DFT (r2SCAN) gives Si migration by the vacancy mechanism in ZrN in Fm-3m (on N's site, paired with a vacancy of N) (remark: not checked against measurements; activation energies built on it missed their lab check) a barrier to long-range 3D migration of 3.36 eV and a maximum saddle-point energy of the dopant-moving jumps, with the lowest dopant–vacancy pair as zero of 3.36 eV.
RPBE predicts that the (211) TB in C54 TiSi$_{2}$ (with a the shortest axis and c the longest) (remark: not checked against measurements) has a GB energy of 1.505 J m-2.
HSE06 on r2SCAN geometries gives a Ga atom (bonded to 4 O at 1.82 to 1.93 Å) in amorphous In-Ga-Zn-O (In:Ga:Zn = 1:4:1) (defect-free, quenched sample 2) (remark: such values missed their lab check; a learned potential made the glass; the sign means little, as η is near 1) a NQCC C_Q for Ga-71 of -23.4 MHz.
r2SCAN-D4//ωB97X-D3(BJ) predicts that the gas-phase dissociative electron attachment e⁻ + PdCl2(PMe3) → PdCl2⁻ + PMe3 (remark: not checked against measurements) has a thermochemical threshold at 0 K of -0.57 eV.
ωB97X-D3(BJ) gives the gas-phase adduct of TaBr$_{5}$ with N$_{2}$H$_{4}$ preceding protonolysis to Ta(NH$_{2}$NH)Br$_{4}$ and HBr (singlet) a H–Br separation for the bond created by the reaction of 2.68 Å and a Mayer bond index of the H-Br bond that the reaction creates of 0.02.
CCSD(T)//ωB97X-D3(BJ) predicts that the gas-phase dissociative ionization e⁻ + GeMeCl2 → GeCl2⁺ + CH3 + 2 e⁻ (remark: not checked against measurements) has a thermochemical threshold at 0 K of 11.41 eV.
ωB97X-D3(BJ) gives gaseous AlH(tBu)⁻ (singlet, anion of: (tert-butyl)hydridoaluminium) a stockholder (Hirshfeld) charge on Al of -0.25 e, a net Hirshfeld charge on the single-atom hydrogen ligand of the central aluminum of -0.26 e and a net charge on the tert-butyl ligand from Hirshfeld population analysis of -0.49 e.
DFT-PBEsol gives ferroelectric orthorhombic (Pca2_1) HfO$_{2}$ with 3.12% uncompensated oxygen vacancies (per O site) ((001) film at +2% biaxial strain, Hf32O62 cell, single domain, axis 1 the long one and 3 along the polarization as counted from fluorite) (remark: not checked against measurements) a d33,f (clamped film, out-of-plane) of -6.76 pm/V.
transition-state theory on r2SCAN+rVV10 predicts that the reaction Si-H* + GaMe3 → Si-GaMe2* + CH4 (ligand exchange on a hydrogen-ended surface) on Si(100) (2×1) surface with two H per dimer, one on each dimer atom (1.18 nm² cell) (remark: not checked against measurements) has a log10 r (r in s⁻¹ per free site), from the gas phase at 1 Torr and 100 °C of -8.5, a log10 r (r in s⁻¹ per free site), from the gas phase at 1 Torr and 200 °C of -6.6, a log10 r (r in s⁻¹ per free site), from the gas phase at 1 Torr and 300 °C of -5.4, a log10 r (r in s⁻¹ per free site), from the gas phase at 1 Torr and 400 °C of -4.5, a log10[k(100 °C)/s⁻¹], starting from the adsorbed state of -1.5 and a log10[k(200 °C)/s⁻¹], starting from the adsorbed state of 1.5.
DFT (r2SCAN) gives substitutional F at the O site in a-InGaZnO with In:Ga:Zn = 2:1:1 (at an O site originally bonded to In at 2.10 Å, In at 2.17 Å, In at 2.19 Å, In at 2.38 Å) (remark: a learned potential made the glass; not checked against measurements; one site in one model) a V_O filling energy per ½F$_{2}$ (charge 0 vacant, +1 occupied, ε$_{F}$ at the CBM, negative if energy is released) of -4.73 eV and a V_O filling energy per ½F$_{2}$ (charge +2 vacant, +1 occupied, ε$_{F}$ at the CBM, negative if energy is released) of -4.80 eV.
RPBE//r2SCAN+rVV10 predicts that the reaction Si(nPr)(OMe)3 → SiC5H13O2* + CH2O* + H* (in which further bonds part too; Si(nPr)(OMe)3 = trimethoxy(propyl)silane) on bare Mo(110) (1.12 nm² cell) (remark: r2SCAN+rVV10 missed its lab check on barriers; the adsorbed molecule has a nearly broken bond) has an activation barrier from the adsorbed state of 0.64 eV.
r2SCAN+rVV10 gives lutetium-doped wurtzite GaN (50% of cation sites) (stress-free, one quasi-random Ga24Lu24N48 cell, lowest unconstrained path found for polarization reversal in 48 formula units) a volume per cation site at the transition state of 27.33 Å³, a c/a ratio at the transition state of 1.453 and a calculated band-gap energy (at the transition state) of 1.91 eV.